Simulation summary

HSE06 run on magnesium aluminate spinel (space group No. 227), potassium on the aluminum site finished: minimum stable charge q_min = -2 e